Task: estimate the v2-sregTM result for a (110) film of Fe2PtAu (about 8 Å thick, with Ag for the outermost Au).
Answer: work function 4.74 eV

Q: What does HSEsol give for a slab model of the (10-10) surface of Zr6CO2 (approximately 15 Å thick, indexed in the unit cell of the ordered structure)?
A: The work function is 3.06 eV.